We ran PBEsol ΔSCF on r2SCAN geometries on the Sc-H pair (Sc_Hf–H_i) in HZO (HfZrO4) (Pc) (polar orthorhombic phase, Hf and Zr in alternate (001) planes, charge 0, atom: O with 2 Zr at 2.11 to 2.25 Å, 1 Sc at 2.12 Å and 1 Hf at 2.18 Å, 2.1 Å from the defect) (remark: such values missed their lab check) and found that its core-level O 1s binding-energy shift (relative to the same site in the perfect crystal) is -0.20 eV and its core-level O 1s binding-energy shift (relative to the mean over O's sites in the perfect crystal) is 0.03 eV.
We ran LAK ΔSCF on r2SCAN geometries on an O atom (neighbours Ga at 1.92 Å (which has 5 O), In at 2.06 Å (5 O), In at 2.19 Å (5 O); 2.34 Å from the defect) at interstitial H (charge -1; as H on metal; nearest metals Zn at 1.6 Å, In at 1.9 Å, Zn at 2.4 Å, Zn at 2.5 Å and Ga at 2.9 Å) in amorphous In-Ga-Zn oxide (In:Ga:Zn = 2:1:3) (remark: not checked against measurements; a learned potential made the glass; usually not the lowest form at this charge; without the cell's charged background, about 0.2 eV higher per unit of positive charge) and found that its core-level O 1s binding-energy shift (relative to its element's mean in the defect-free film) is -0.97 eV.
When an O atom (bonded to 1 Al at 1.78 Å and 2 Ga at 1.85 to 2.26 Å; 2.3 Å from the defect's centre; 0.2 Å into the amorphous Al2O3 from the interface) at a Ga dangling bond (backed by two As and one O) (charge -1; 0.2 Å into the GaAs from the interface) in a stack of Ga-terminated GaAs(001) capped with Al2O3 is calculated with HSE06 ΔSCF (remark: atoms' shifts narrowly missed their lab check; one small model of the interface; includes a wider rearrangement of the stack), the core-level O 1s binding-energy shift (relative to the mean line inside the amorphous Al2O3 without the defect) is -1.91 eV.
We ran r2SCAN ΔSCF on the In-In pair (In_Ga–In_Ga) in monoclinic gallium oxide (charge 0, on the Ga site with 6 O at 1.94 to 2.07 Å, atom: O with 3 Ga at 1.85 to 1.95 Å, 3.3 Å from the defect) (remark: such values missed their lab check) and found that its core-level O 1s binding-energy shift (relative to the same site in the perfect crystal) is 0.12 eV, its core-level O 1s binding-energy shift (relative to the mean over O's sites in the perfect crystal) is 0.24 eV, its initial-state part of the O 1s shift (relative to the same site in the perfect crystal) is 0.17 eV and its final-state (screening) part of the O 1s shift (relative to the same site in the perfect crystal) is -0.05 eV.
We ran r2SCAN ΔSCF on an O atom (of a hydroxyl; neighbours In at 2.23 Å (which has 7 O), In at 2.24 Å (6 O), In at 2.52 Å (5 O); H at 0.967 Å; 0.97 Å from the defect) at interstitial H (charge -1; as a hydroxyl; nearest metals In at 2.5 Å, In at 2.7 Å, In at 2.9 Å, In at 2.9 Å and In at 3.1 Å) in amorphous In2O3 (remark: a learned potential made the glass; the structure isn't a minimum in HSE06; it may ionize in a larger cell; metals trap two of the electrons, and in HSE06 such forms are almost never as stable as charge +1; without the cell's charged background, about 0.2 eV higher per unit of positive charge) and found that its core-level O 1s binding-energy shift (relative to its element's mean in the defect-free film) is 1.08 eV.
We ran r2SCAN ΔSCF on an O atom (of a hydroxyl; neighbours In at 2.18 Å (which has 5 O), In at 2.22 Å (4 O), In at 2.59 Å (6 O); H at 0.991 Å; 0.99 Å from the defect) at an O vacancy holding two H (charge +2; as one H on metal and a hydroxyl; the missing O was bonded to 4 In; nearest metals In at 1.9 Å, In at 2.4 Å, In at 2.5 Å, In at 2.9 Å and Zn at 3.5 Å) in amorphous oxide of In and Zn in the atomic ratio 2:1 (remark: a learned potential made the glass; without the cell's charged background, about 0.2 eV higher per unit of positive charge) and found that its core-level O 1s binding-energy shift (relative to its element's mean in the defect-free film) is 1.41 eV.
We ran PBEsol ΔSCF on HSE06 geometries on an O atom (bonded to 2 Al at 1.84 to 1.85 Å and 1 In at 2.13 Å; 3.7 Å from the defect's centre; 1.6 Å into the amorphous Al2O3 from the interface) at an O vacancy with added 2 H (charge +4; 0.3 Å into the amorphous InGaZn4O7 from the interface) in a stack of amorphous InGaZn4O7 with an amorphous Al2O3 overlayer (remark: atoms' shifts narrowly missed their lab check; one small model of the interface; includes a wider rearrangement of the stack; an unsure alignment; atoms move off their sites; the passivant doesn't stay bonded at the defect) and found that its core-level O 1s binding-energy shift (relative to the mean line inside the amorphous Al2O3 without the defect) is 0.53 eV, its initial-state part of the O 1s shift (relative to the mean line inside the amorphous Al2O3 without the defect) is 1.11 eV and its final-state (screening) part of the O 1s shift (relative to the mean line inside the amorphous Al2O3 without the defect) is -0.58 eV.
When an O atom (of a hydroxyl; neighbours Zn at 2.17 Å (which has 5 O), In at 2.19 Å (5 O), In at 2.34 Å (6 O); H at 0.969 Å; 0.97 Å from the defect) at interstitial H (charge +1; as a hydroxyl; nearest metals Zn at 2.5 Å, In at 2.6 Å, In at 2.6 Å, In at 3.0 Å and Zn at 3.2 Å) in amorphous oxide of In and Zn in the atomic ratio 5:1 is calculated with LAK ΔSCF on r2SCAN geometries (remark: a learned potential made the glass; without the cell's charged background, about 0.2 eV higher per unit of positive charge), the core-level O 1s binding-energy shift (relative to its element's mean in the defect-free film) is 2.33 eV.